DFT results

Formula  System  Functional  Remark  Smallest bond length between Mo of the adsorbate and Si of the surface [Å]  Shortest bond from adsorbate Mo to surface Mo [Å]  Smallest bond length between O of the adsorbate and Si of the surface [Å]  Mo–Br bond distance in the adsorbate [Å]  Mo–O bond distance in the adsorbate [Å]
MoOBr adsorbed on the silicon-terminated (112) face of tetragonal MoSi2 already covered with 12.1 oxygen atoms per square nanometer  1.24 nm² cell  rev-vdW-DF2  the surface itself rearranges; the layer rearranges into a higher form than its reference, and a lower one may exist; the layer has a lower arrangement that the search missed; may include a further rebuilding of the surface  2.46  3.33  1.67  2.45  1.91